Relaxed structures from a DFT study of Sn on P's site in GaAl3P4 (P-43m)

They can include metastable forms and reference structures, such as a clean host or a free molecule. Learned potentials proposed many of the starting structures, and made any amorphous part.

A periodic cell (Al18Ga6P23Sn, charge -1), relaxed in r2SCAN with forces of up to 0.16 eV/Å left:
48
Lattice="-5.4726 -5.4726 5.4726 -5.4726 5.4726 5.4726 -5.4726 0 -10.9453" pbc="T T T"
P -6.883 1.377 -6.824
Al -8.117 -2.62 -5.589
Ga -10.94 -0.003 -5.473
Ga -5.446 0.037 -5.5
Al -8.225 2.734 -5.463
Sn -9.557 -4.088 -4.092
P -6.797 -1.314 -4.124
P -9.573 1.366 -4.107
Al -2.741 -0.015 -2.768
Al -10.933 2.734 -2.762
Al -5.496 -2.73 -2.735
Al -8.213 -0.006 -2.745
Al -5.437 2.703 -2.745
Al -11.045 -2.62 -2.646
P -4.105 -1.379 -1.383
P -12.27 1.376 -1.398
P -6.84 1.363 -1.377
P -9.588 -1.311 -1.322
P -9.576 4.04 -1.321
Al -8.201 -2.724 -0.017
Ga -10.948 0.036 0.046
Ga -5.47 -0.011 -0.023
Al -8.215 2.693 0.027
P -9.542 -4.104 1.345
P -4.102 1.371 1.313
P -12.268 -1.422 1.374
P -6.844 -1.357 1.361
P -9.576 1.369 1.424
P -6.837 4.073 1.366
Al -5.488 -2.722 2.742
Al -2.727 0.032 2.681
Al -5.462 2.697 2.708
Al -13.587 -0.12 2.839
Al -8.208 -0.013 2.753
P -4.102 -1.303 4.037
P -6.879 -4.115 4.056
P -9.578 -1.375 4.109
P -12.275 1.353 4.146
P -6.842 1.364 4.101
P -4.112 4.053 4.057
Ga -5.526 5.406 5.402
Al -8.191 -2.732 5.457
Ga -10.927 -0.006 5.509
Al -8.235 2.709 5.473
P -6.893 -1.312 6.84
P -6.879 4.061 6.82
P -9.595 1.379 6.867
Al -8.233 0.029 8.231

A periodic cell (Al18Ga6P23Sn, charge +1, atomic moments summing to 1.1 μB), relaxed in r2SCAN with forces of up to 0.14 eV/Å left:
48
Lattice="-5.4726 -5.4726 5.4726 -5.4726 5.4726 5.4726 -5.4726 0 -10.9453" pbc="T T T"
P -6.927 1.343 -6.792
Al -7.969 -2.623 -5.617
Ga -10.946 0 -5.462
Ga -5.431 0.053 -5.484
Al -8.249 2.737 -5.445
Sn -9.579 -4.076 -4.116
P -6.765 -1.317 -4.105
P -9.572 1.353 -4.108
Al -8.203 -0.005 -2.755
Al -2.749 -0.021 -2.763
Al -10.901 2.737 -2.774
Al -5.44 2.705 -2.735
Al -11.178 -2.623 -2.602
P -9.565 -1.381 -1.387
P -4.097 -1.365 -1.366
P -12.222 1.344 -1.428
P -6.844 1.362 -1.384
P -9.572 4.111 -1.374
P -6.783 -4.077 -1.338
Al -8.195 -2.729 -0.002
Ga -10.895 0.012 0.005
Ga -5.48 0 -0.011
Al -8.198 2.724 -0.003
P -12.24 -1.422 1.323
P -9.54 -4.092 1.358
P -6.842 -1.358 1.365
P -1.438 -1.423 1.403
P -9.555 1.372 1.378
P -4.12 1.372 1.355
P -6.84 4.093 1.364
Al -5.485 -2.727 2.731
Al -8.198 0 2.741
Al -2.78 0.008 2.725
Al -10.912 2.746 2.728
Al -5.483 2.725 2.731
Al -13.445 -0.15 2.861
P -6.901 -4.077 4.064
P -9.582 -1.362 4.094
P -4.114 -1.378 4.114
P -6.836 1.364 4.112
P -4.114 4.111 4.105
Ga -5.695 5.34 5.358
Al -8.243 -2.726 5.471
Ga -10.927 -0.017 5.496
Al -8.239 2.704 5.464
P -6.915 -1.316 6.829
P -9.605 1.381 6.852
Al -8.243 0.046 8.218

A periodic cell (Al18Ga6P23Sn, charge +3), relaxed in r2SCAN:
48
Lattice="-5.4726 -5.4726 5.4726 -5.4726 5.4726 5.4726 -5.4726 0 -10.9453" pbc="T T T"
P -6.954 1.331 -6.759
Al -7.886 -2.599 -5.717
Ga -10.955 -0.005 -5.456
Ga -5.432 0.074 -5.478
Al -8.268 2.722 -5.428
P -6.774 -1.33 -4.105
P -9.578 1.341 -4.111
Sn -9.305 -3.779 -3.801
Al -8.198 0.014 -2.757
Al -2.753 -0.02 -2.757
Al -10.892 2.719 -2.799
Al -5.427 2.685 -2.733
Al -11.246 -2.605 -2.515
P -12.212 1.325 -1.469
P -6.848 -4.03 -1.405
P -15.035 -1.352 -1.365
P -9.557 -1.368 -1.385
P -4.095 -1.359 -1.363
P -6.839 1.363 -1.384
P -9.599 4.115 -1.384
Al -8.215 -2.708 0.022
Ga -10.891 0.039 -0.001
Ga -5.482 -0.004 -0.004
Al -8.181 2.713 0.005
P -12.225 -1.432 1.297
P -9.539 -4.099 1.356
P -6.844 -1.357 1.369
P -1.416 -1.389 1.416
P -9.553 1.373 1.367
P -4.126 1.361 1.37
P -6.845 4.107 1.363
Al -5.49 -2.731 2.716
Al -8.194 0.006 2.74
Al -2.796 0.01 2.743
Al -5.495 2.715 2.726
Al -10.88 2.762 2.708
Al -13.273 -0.381 3.027
P -6.893 -4.06 4.085
P -9.583 -1.364 4.082
P -4.129 -1.412 4.13
P -6.836 1.362 4.119
Ga -5.809 5.204 5.197
Al -8.269 -2.73 5.49
Ga -10.921 -0.039 5.489
Al -8.233 2.713 5.455
P -6.907 -1.346 6.829
P -9.617 1.391 6.83
Al -8.25 0.043 8.176

A periodic cell (Al18Ga6P23Sn, charge +3, atomic moments summing to 1 μB), relaxed in r2SCAN:
48
Lattice="-5.4726 -5.4726 5.4726 -5.4726 5.4726 5.4726 -5.4726 0 -10.9453" pbc="T T T"
P -6.869 -1.392 -9.536
P -6.889 1.329 -6.806
Al -7.956 -2.477 -5.769
Ga -5.413 0.035 -5.478
Al -8.24 2.705 -5.439
P -6.801 -1.347 -4.088
P -9.577 1.344 -4.109
Sn -9.237 -3.807 -3.751
Al -2.745 -0.026 -2.754
Al -10.905 2.707 -2.77
Al -8.195 0.027 -2.746
Al -5.431 2.687 -2.723
Al -11.267 -2.477 -2.498
P -6.827 -4.078 -1.37
P -15.014 -1.38 -1.382
P -9.541 -1.365 -1.37
P -4.099 -1.368 -1.372
P -12.276 1.337 -1.417
P -6.833 1.36 -1.372
P -9.595 4.033 -1.32
Al -8.201 -2.741 0.026
Ga -10.93 0.033 0.034
Ga -5.48 -0.017 -0.013
Al -8.178 2.687 0.037
P -12.246 -1.443 1.326
P -4.124 1.372 1.339
P -9.548 -4.11 1.365
P -6.846 -1.365 1.361
P -9.553 1.346 1.386
P -6.838 4.103 1.368
Al -5.484 -2.729 2.7
Al -8.193 -0.016 2.747
Al -2.778 0.042 2.694
Al -10.895 2.727 2.724
Al -5.488 2.713 2.711
Al -13.399 -0.344 2.994
P -6.863 -4.068 4.088
P -9.575 -1.374 4.087
P -4.146 -1.328 4.058
P -6.843 1.376 4.101
Ga -5.774 5.184 5.186
Al -8.232 2.716 5.45
Al -8.255 -2.734 5.474
Ga -10.912 -0.044 5.49
Ga -5.481 0.033 5.466
P -6.904 -1.314 6.8
P -9.61 1.388 6.826
Al -8.256 0.052 8.176

A periodic cell (Al18Ga6P23Sn, atomic moments summing to 0.5 μB), relaxed in r2SCAN with forces of up to 0.15 eV/Å left:
48
Lattice="-5.4726 -5.4726 5.4726 -5.4726 5.4726 5.4726 -5.4726 0 -10.9453" pbc="T T T"
P -6.891 1.363 -6.836
Al -8.011 -2.618 -5.564
Ga -5.435 0.056 -5.513
Al -8.245 2.716 -5.485
Sn -9.643 -4.072 -4.123
P -6.761 -1.295 -4.109
P -9.581 1.356 -4.117
Al -8.212 0.002 -2.753
Al -2.735 -0.018 -2.762
Al -10.939 2.722 -2.781
Al -5.435 2.697 -2.751
Al -5.457 -2.723 -2.745
Al -11.092 -2.579 -2.63
P -4.099 -1.373 -1.379
P -12.266 1.355 -1.406
P -6.841 1.364 -1.388
P -9.582 4.097 -1.398
P -9.575 -1.32 -1.34
Al -8.201 -2.723 -0.017
Ga -10.918 0.036 0.022
Ga -5.477 -0.014 -0.023
Al -8.213 2.724 -0.017
P -9.531 -4.107 1.344
P -12.247 -1.443 1.314
P -4.107 1.347 1.327
P -6.841 -1.366 1.36
P -9.564 1.386 1.387
P -6.849 4.078 1.351
Al -5.497 -2.739 2.745
Al -8.21 -0.011 2.73
Al -2.749 -0.004 2.705
Al -5.479 2.688 2.691
Al -13.489 -0.141 2.791
P -4.127 4.041 4.044
P -6.873 -4.123 4.08
P -9.579 -1.378 4.093
P -4.109 -1.369 4.101
P -12.28 1.376 4.111
P -6.847 1.353 4.091
Ga -5.568 5.324 5.407
Al -8.211 -2.743 5.462
Ga -10.943 -0.023 5.482
Ga -5.485 -0.006 5.474
Al -8.253 2.685 5.455
P -6.923 -1.302 6.834
P -9.626 1.374 6.846
P -6.919 4.023 6.833
Al -8.268 0.034 8.22

A periodic cell (Al18Ga6P23Sn, charge +2, atomic moments summing to 0.5 μB), relaxed in r2SCAN:
48
Lattice="-5.4726 -5.4726 5.4726 -5.4726 5.4726 5.4726 -5.4726 0 -10.9453" pbc="T T T"
P -6.876 -1.39 -9.521
P -6.923 1.343 -6.772
Al -7.961 -2.599 -5.684
Ga -10.946 -0.001 -5.462
Ga -5.423 0.043 -5.475
Al -8.234 2.718 -5.418
P -6.78 -1.336 -4.105
P -9.573 1.346 -4.105
Sn -9.431 -3.907 -3.942
Al -8.195 0.001 -2.752
Al -2.747 -0.02 -2.759
Al -10.882 2.72 -2.764
Al -5.432 2.693 -2.727
Al -11.219 -2.612 -2.578
P -6.807 -4.074 -1.359
P -15.015 -1.352 -1.354
P -9.559 -1.38 -1.388
P -4.091 -1.364 -1.365
P -12.224 1.342 -1.438
P -6.835 1.357 -1.373
P -9.569 4.08 -1.347
Al -8.2 -2.729 0.003
Ga -10.9 0.017 0.009
Ga -5.476 -0.008 -0.003
Al -8.183 2.707 0.021
P -12.228 -1.432 1.33
P -9.538 -4.097 1.36
P -6.848 -1.357 1.366
P -9.555 1.362 1.381
P -4.116 1.373 1.361
P -6.832 4.103 1.373
Al -5.477 -2.715 2.712
Al -8.197 0.001 2.747
Al -2.78 0.033 2.738
Al -10.905 2.742 2.723
Al -5.483 2.724 2.731
Al -13.422 -0.246 2.909
P -6.876 -4.054 4.09
P -9.579 -1.365 4.093
P -4.118 -1.366 4.092
P -6.831 1.37 4.117
Ga -5.787 5.211 5.215
Al -8.258 -2.715 5.488
Ga -10.924 -0.022 5.487
Al -8.229 2.714 5.463
P -6.917 -1.318 6.828
P -9.607 1.388 6.842
Al -8.233 0.062 8.192

A periodic cell (Al18Ga6P23Sn, charge +2, atomic moments summing to 1.5 μB), relaxed in r2SCAN with forces of up to 0.16 eV/Å left:
48
Lattice="-5.4726 -5.4726 5.4726 -5.4726 5.4726 5.4726 -5.4726 0 -10.9453" pbc="T T T"
P -6.87 1.336 -6.816
Al -7.993 -2.517 -5.686
Ga -10.943 0.033 -5.47
Ga -5.428 0.039 -5.457
Al -8.227 2.719 -5.451
Sn -9.575 -4.119 -4.105
P -6.795 -1.336 -4.081
P -9.569 1.36 -4.103
Al -2.743 -0.022 -2.754
Al -10.919 2.719 -2.762
Al -8.197 0.022 -2.74
Al -5.44 2.713 -2.721
Al -11.156 -2.516 -2.523
P -4.096 -1.366 -1.369
P -12.272 1.339 -1.389
P -6.832 1.369 -1.373
P -6.794 -4.084 -1.332
P -9.534 -1.338 -1.336
P -9.604 4.065 -1.33
Al -8.19 -2.738 0.021
Ga -10.904 0.036 0.042
Ga -5.476 -0.012 -0.015
Al -8.185 2.709 0.02
P -12.26 -1.408 1.336
P -4.121 1.369 1.341
P -9.548 -4.095 1.373
P -6.835 -1.361 1.367
P -1.405 -1.404 1.398
P -9.547 1.371 1.401
P -6.838 4.101 1.367
Al -5.479 -2.738 2.712
Al -2.762 0.031 2.7
Al -10.912 2.734 2.74
Al -5.487 2.712 2.711
Al -8.189 -0.012 2.752
Al -13.453 -0.22 2.953
P -6.872 -4.08 4.073
P -9.57 -1.366 4.103
P -4.14 -1.334 4.072
P -6.838 1.374 4.106
P -4.074 4.069 4.069
Ga -5.665 5.279 5.279
Al -8.235 -2.741 5.471
Ga -10.914 -0.024 5.501
Al -8.227 2.717 5.457
P -6.873 -1.333 6.809
P -9.585 1.378 6.843
Al -8.232 0.031 8.196

A periodic cell (Al18Ga6P23Sn, charge +3, atomic moments summing to 1 μB), relaxed in r2SCAN with forces of up to 0.11 eV/Å left:
48
Lattice="-5.4726 -5.4726 5.4726 -5.4726 5.4726 5.4726 -5.4726 0 -10.9453" pbc="T T T"
P -6.886 1.306 -6.819
Al -7.944 -2.498 -5.783
Ga -5.411 0.014 -5.482
Al -8.233 2.683 -5.45
P -6.799 -1.372 -4.101
P -9.575 1.325 -4.121
P -12.334 4.056 -4.076
Sn -9.338 -3.898 -3.874
Al -2.74 -0.05 -2.768
Al -8.192 0.003 -2.763
Al -10.897 2.689 -2.776
Al -5.429 2.672 -2.739
Al -11.265 -2.497 -2.505
P -15.008 -1.401 -1.394
P -9.534 -1.391 -1.387
P -4.098 -1.389 -1.388
P -12.268 1.313 -1.429
P -6.83 1.341 -1.391
P -9.587 4.027 -1.337
Al -8.194 -2.769 0.006
Ga -10.917 0.008 0.018
Ga -5.48 -0.036 -0.029
Al -8.171 2.672 0.017
P -12.246 -1.457 1.311
P -6.843 -1.388 1.344
P -4.121 1.352 1.323
P -9.542 -4.129 1.354
P -9.544 1.329 1.37
P -6.829 4.085 1.352
Al -5.477 -2.749 2.681
Al -8.187 -0.036 2.731
Al -2.772 0.021 2.678
Al -10.896 2.701 2.711
Al -5.489 2.69 2.697
Al -13.408 -0.333 2.961
P -4.138 -1.351 4.041
P -6.852 -4.088 4.075
P -9.568 -1.394 4.073
P -12.291 1.369 4.092
P -6.837 1.352 4.093
Ga -5.757 5.172 5.186
Al -8.23 2.695 5.435
Al -8.251 -2.755 5.457
Ga -10.91 -0.06 5.466
Ga -5.472 0.006 5.454
P -6.901 -1.337 6.787
P -9.604 1.362 6.812
Al -8.25 0.032 8.163

A periodic cell (Al18Ga6P23Sn, charge +3, atomic moments summing to 1 μB), relaxed in r2SCAN with forces of up to 0.16 eV/Å left:
48
Lattice="-5.4726 -5.4726 5.4726 -5.4726 5.4726 5.4726 -5.4726 0 -10.9453" pbc="T T T"
P -6.875 1.313 -6.811
Al -7.936 -2.501 -5.772
Ga -5.413 0.012 -5.468
Al -8.219 2.686 -5.435
P -6.796 -1.376 -4.088
P -9.564 1.323 -4.115
P -12.327 4.061 -4.069
Sn -9.382 -3.999 -3.963
Al -2.743 -0.05 -2.76
Al -8.187 -0.001 -2.75
Al -10.882 2.691 -2.773
Al -5.422 2.671 -2.722
Al -11.224 -2.519 -2.514
P -14.995 -1.398 -1.382
P -9.528 -1.389 -1.374
P -4.094 -1.39 -1.373
P -12.25 1.316 -1.421
P -6.826 1.341 -1.378
P -9.585 4.03 -1.325
Al -8.189 -2.765 0.014
Ga -10.903 0.002 0.026
Ga -5.474 -0.032 -0.016
Al -8.169 2.672 0.029
P -12.234 -1.454 1.325
P -4.108 1.354 1.336
P -9.54 -4.125 1.362
P -6.835 -1.387 1.356
P -9.54 1.33 1.383
P -6.826 4.087 1.364
Al -5.467 -2.751 2.69
Al -8.178 -0.032 2.743
Al -2.761 0.024 2.694
Al -10.894 2.698 2.725
Al -5.484 2.692 2.705
Al -13.399 -0.332 2.981
P -4.129 -1.354 4.05
P -6.85 -4.088 4.081
P -9.561 -1.39 4.084
P -12.284 1.364 4.11
P -6.827 1.355 4.104
Ga -5.756 5.172 5.187
Al -8.223 2.693 5.446
Al -8.243 -2.752 5.466
Ga -10.903 -0.058 5.479
Ga -5.463 0.003 5.462
P -6.883 -1.346 6.797
P -9.59 1.357 6.826
Al -8.227 0.028 8.174

A periodic cell (Al18Ga6P23Sn, charge +3, atomic moments summing to 1 μB), relaxed in r2SCAN with forces of up to 0.10 eV/Å left:
48
Lattice="-5.4726 -5.4726 5.4726 -5.4726 5.4726 5.4726 -5.4726 0 -10.9453" pbc="T T T"
P -9.538 4.064 -6.869
P -6.858 1.34 -6.816
Al -7.933 -2.465 -5.71
Ga -5.405 0.055 -5.452
Al -8.225 2.698 -5.447
Sn -9.551 -4.003 -4.084
P -6.777 -1.309 -4.08
P -9.57 1.352 -4.104
Al -10.914 2.699 -2.761
Al -8.19 0.033 -2.737
Al -2.732 -0.03 -2.735
Al -5.428 2.696 -2.717
Al -11.21 -2.466 -2.499
P -6.85 -4.071 -1.392
P -4.098 -1.368 -1.364
P -12.284 1.344 -1.392
P -6.827 1.371 -1.362
P -9.538 -1.332 -1.347
P -9.607 4.064 -1.337
Al -8.199 -2.725 0.02
Ga -10.913 0.041 0.035
Ga -5.475 -0.017 -0.004
Al -8.182 2.704 0.029
P -12.248 -1.43 1.321
P -4.113 1.365 1.346
P -9.52 -4.092 1.382
P -6.836 -1.367 1.371
P -9.557 1.367 1.392
P -6.838 4.107 1.367
Al -5.471 -2.728 2.716
Al -8.194 -0.011 2.741
Al -2.755 0.037 2.705
Al -10.903 2.745 2.724
Al -5.493 2.704 2.703
Al -13.406 -0.328 2.974
P -6.825 -4.078 4.127
P -9.569 -1.369 4.093
P -4.132 -1.331 4.083
P -6.844 1.373 4.101
Ga -5.712 5.165 5.256
Al -8.246 -2.731 5.484
Ga -10.928 -0.037 5.477
Ga -5.477 0.04 5.471
Al -8.244 2.7 5.45
P -6.893 -1.31 6.81
P -9.62 1.376 6.83
P -6.89 4.045 6.884
Al -8.255 0.05 8.189

A periodic cell (Al36Ga12P47Sn, charge -1), relaxed in r2SCAN:
96
Lattice="5.4726 10.9453 5.4726 5.4726 5.4726 -10.9453 -5.4726 10.9453 -5.4726" pbc="T T T"
Al -0.003 13.693 -13.687
P 1.37 15.003 -12.268
Ga -0.002 16.426 -10.96
Al 2.729 19.155 -10.96
Al 2.747 8.206 -10.948
Ga 0.01 10.956 -10.947
Al 2.746 13.662 -10.93
P 4.053 9.622 -9.571
P 1.378 12.321 -9.582
P -1.363 15.055 -9.583
P 4.111 15.055 -9.58
P 1.371 17.792 -9.581
P 4.098 20.524 -9.58
Al 2.743 5.469 -8.21
Al 0.003 8.212 -8.21
Al -2.738 10.942 -8.204
Al 2.709 10.965 -8.204
Al 0.024 13.688 -8.244
Al 5.471 13.682 -8.211
Al 2.742 16.422 -8.216
Al 5.479 19.163 -8.213
Al 2.736 21.893 -8.205
Al 5.366 8.309 -8.107
P -1.325 12.328 -6.904
P 1.377 15.053 -6.854
P 4.109 17.795 -6.851
P 4.044 6.855 -6.797
P 1.364 9.582 -6.839
P 6.822 9.629 -6.793
P 4.098 12.323 -6.84
P 6.838 15.047 -6.842
P 1.369 20.524 -6.842
P 6.845 20.525 -6.842
P 4.103 23.265 -6.844
Al -2.636 13.781 -5.581
Al 2.737 2.74 -5.471
Ga -0.001 5.484 -5.464
Al -2.74 8.221 -5.477
Ga -0.016 10.953 -5.478
Al 2.733 13.685 -5.473
Al 8.185 13.659 -5.465
Ga 0.038 16.447 -5.481
Ga 5.477 16.424 -5.471
Al 2.756 19.169 -5.477
Al 2.701 8.215 -5.449
Ga 5.464 10.973 -5.435
P 1.365 6.848 -4.095
P -1.323 9.531 -4.104
P 4.092 9.58 -4.096
Sn -4.081 12.344 -4.081
P 1.362 12.32 -4.105
P 6.826 12.324 -4.073
P 9.532 15.01 -4.115
P -1.319 15.1 -4.126
P 4.104 15.05 -4.105
P 1.402 17.799 -4.121
P 6.848 17.79 -4.101
P 4.115 20.533 -4.109
Al 2.743 5.491 -2.764
Al 0.007 19.131 -2.761
Al 0 2.732 -2.725
Al -2.737 5.476 -2.739
Al 0.018 8.191 -2.729
Al 5.473 8.213 -2.741
Al 2.727 10.95 -2.733
Al -0.014 13.684 -2.743
Al 5.47 13.696 -2.719
Al -2.74 16.402 -2.742
Al 2.74 16.421 -2.738
Al -2.645 10.837 -2.645
P 1.375 4.151 -1.421
P -1.368 6.84 -1.371
P 4.106 6.85 -1.375
P 1.368 9.582 -1.361
P 4.093 12.322 -1.367
P 1.367 15.052 -1.375
P 6.837 15.059 -1.359
P -1.379 17.787 -1.379
P 4.102 17.793 -1.372
P 1.358 20.483 -1.415
P -1.339 12.311 -1.341
Ga 0 5.46 0
Al 2.736 8.209 -0.001
Ga 0.019 10.969 0.018
Ga 5.473 10.951 0.002
Al 2.734 13.691 0.007
Ga -0.002 16.423 -0.003
P 1.369 6.838 1.369
P 4.104 9.575 1.365
P 1.38 12.323 1.378
P 6.845 12.318 1.372
P 4.108 15.052 1.372
P 1.368 17.795 1.367
Al 2.727 10.948 2.727
P 4.068 12.306 4.068
Ga 5.415 10.882 5.415

A periodic cell (Al36Ga12P47Sn, charge +1, atomic moments summing to 1 μB), relaxed in r2SCAN:
96
Lattice="5.4726 10.9453 5.4726 5.4726 5.4726 -10.9453 -5.4726 10.9453 -5.4726" pbc="T T T"
P 1.374 15.017 -12.287
Al 2.754 13.665 -10.926
Ga 0.027 16.414 -10.935
Al 2.745 19.14 -10.926
P 4.061 9.608 -9.601
P 1.364 12.308 -9.58
P -1.358 15.046 -9.583
P 4.111 15.043 -9.567
P 1.374 17.785 -9.566
P 6.851 17.8 -9.564
P 4.102 20.525 -9.574
P 6.84 23.251 -9.576
Al -0.009 8.217 -8.206
Al 2.71 10.961 -8.197
Al 0.027 13.694 -8.225
Al 5.469 13.672 -8.203
Al 2.748 16.415 -8.206
Al 8.177 16.396 -8.239
Al 0.011 19.154 -8.2
Al 5.468 19.158 -8.206
Al 2.735 21.887 -8.207
Al 5.481 24.626 -8.224
Al 5.288 8.378 -8.052
P -1.329 12.287 -6.864
P 9.493 17.809 -6.915
P 4.1 23.274 -6.856
P 4.071 6.808 -6.817
P 1.372 9.569 -6.837
P 6.861 9.589 -6.821
P 4.102 12.307 -6.839
P 1.383 15.046 -6.839
P 6.832 15.041 -6.844
P 4.101 17.792 -6.844
P 1.371 20.526 -6.836
P 6.833 20.535 -6.846
Al -2.546 13.856 -5.634
Ga 10.751 16.348 -5.621
Ga -0.004 5.477 -5.469
Al -2.749 8.21 -5.457
Al 2.726 8.214 -5.452
Al 2.749 13.684 -5.466
Al 8.181 13.654 -5.484
Ga 0.046 16.443 -5.475
Ga 5.468 16.416 -5.479
Al 8.171 19.149 -5.481
Al 2.745 19.163 -5.473
Ga 5.461 21.899 -5.484
Ga 0.033 10.939 -5.449
Ga 5.462 10.954 -5.45
P 1.384 6.826 -4.1
P -1.31 9.529 -4.105
P 4.109 9.569 -4.096
Sn -4.092 12.234 -4.094
P 1.395 12.312 -4.094
P 6.832 12.311 -4.092
P 9.531 15.017 -4.107
P -1.318 15.079 -4.078
P 4.107 15.056 -4.099
P 1.394 17.796 -4.094
P 6.825 17.789 -4.099
P 4.102 20.534 -4.104
Al 2.761 5.474 -2.75
Al -2.734 5.47 -2.736
Al 0.038 8.182 -2.716
Al 2.747 10.935 -2.721
Al 0.038 13.671 -2.721
Al 5.462 13.68 -2.729
Al 2.75 16.42 -2.721
Al 8.179 16.405 -2.748
Al -0.008 19.138 -2.747
Al 2.72 21.885 -2.741
Al -2.52 10.827 -2.56
P 1.353 4.121 -1.39
P -1.364 6.837 -1.367
P 4.115 6.833 -1.368
P 1.384 9.569 -1.354
P 4.104 12.313 -1.361
P 6.829 15.049 -1.365
P 1.383 15.053 -1.361
P -1.372 17.782 -1.371
P 4.103 17.804 -1.359
P 1.358 20.508 -1.382
P -1.284 12.327 -1.293
Ga 0.009 5.49 0.009
Al 2.751 8.197 0
Ga 0.047 10.935 0.048
Ga 5.473 10.943 0.005
Al 2.747 13.683 0.009
Al 8.21 13.686 -0.008
Ga -0.002 16.412 -0.002
P 1.374 6.843 1.374
P 4.106 9.568 1.364
P 6.851 12.317 1.364
P 4.11 15.055 1.372
Al 2.736 5.481 2.734
Al 5.471 13.668 2.718

A periodic cell (Al36Ga12P47Sn, atomic moments summing to 0.5 μB), relaxed in r2SCAN with forces of up to 0.11 eV/Å left:
96
Lattice="5.4726 10.9453 5.4726 5.4726 5.4726 -10.9453 -5.4726 10.9453 -5.4726" pbc="T T T"
Sn 1.337 17.741 -15.003
P 1.374 15.02 -12.292
Ga 0.015 16.428 -10.956
Ga 5.462 10.962 -10.939
Al 2.738 13.67 -10.929
Ga 5.501 16.423 -10.91
Al 2.733 19.15 -10.947
Ga 5.469 21.892 -10.946
P 4.033 9.643 -9.593
P 1.346 12.323 -9.576
P 6.839 12.318 -9.573
P 4.107 15.046 -9.573
P -1.365 15.052 -9.588
P 1.37 17.791 -9.575
P 6.849 17.798 -9.566
P 4.099 20.524 -9.58
Al 0.006 8.209 -8.21
Al 2.699 10.978 -8.199
Al 8.197 10.958 -8.196
Al -0.001 13.69 -8.222
Al 5.463 13.676 -8.202
Al 2.738 16.414 -8.214
Al 8.189 16.407 -8.227
Al 0.001 19.154 -8.206
Al 5.467 19.157 -8.209
Al 2.735 21.887 -8.207
Al 5.474 24.629 -8.219
Al 5.367 8.404 -8.124
P 4.093 6.85 -6.842
P 1.368 9.577 -6.838
P 6.837 9.639 -6.781
P -1.361 12.298 -6.848
P 4.093 12.32 -6.832
P 1.371 15.044 -6.848
P 6.836 15.038 -6.847
P 4.099 17.787 -6.848
P 1.369 20.52 -6.841
P 6.837 20.526 -6.848
P 4.098 23.266 -6.849
Al -2.595 13.853 -5.588
Ga 0.005 5.474 -5.469
Al 2.733 8.211 -5.467
Ga 0.017 10.94 -5.456
Al 2.738 13.688 -5.465
Al 8.182 13.656 -5.471
Ga 0.036 16.434 -5.48
Ga 5.472 16.413 -5.482
Al 8.2 19.147 -5.484
Al 2.747 19.16 -5.477
Ga 5.467 21.893 -5.482
Ga 5.46 10.978 -5.425
P 1.391 6.826 -4.102
P -1.297 9.504 -4.115
P 4.097 9.574 -4.092
P 1.382 12.315 -4.093
P 6.827 12.325 -4.069
P 9.538 15.009 -4.117
P -1.325 15.089 -4.074
P 4.108 15.053 -4.1
P 1.395 17.78 -4.114
P 6.838 17.785 -4.112
P 4.11 20.524 -4.105
Al 8.21 16.417 -2.752
Al 0.002 19.121 -2.765
Al -2.735 5.473 -2.736
Al 2.755 5.474 -2.75
Al 0.042 8.175 -2.726
Al 2.739 10.939 -2.719
Al 0.021 13.671 -2.717
Al 5.47 13.696 -2.715
Al 2.746 16.412 -2.728
Al 2.721 21.875 -2.742
Al -2.56 10.822 -2.642
P 1.346 4.13 -1.394
P -1.373 6.848 -1.373
P 4.109 6.838 -1.367
P 1.374 9.574 -1.355
P 4.103 12.318 -1.362
P 1.377 15.053 -1.36
P 6.849 15.059 -1.363
P -1.372 17.789 -1.372
P 4.112 17.788 -1.374
P 1.364 20.466 -1.42
P -1.318 12.311 -1.322
Al 2.742 8.203 0.001
Ga 5.469 10.938 0.001
Al 2.744 13.685 0.01
Al 8.208 13.679 -0.001
Al 2.734 19.144 -0.005
P 4.103 9.568 1.366
P 6.841 12.31 1.366
P 4.11 15.054 1.373
P 1.369 17.786 1.368
Al 5.464 13.662 2.731
P 4.055 12.307 4.056
Ga 5.384 10.853 5.357
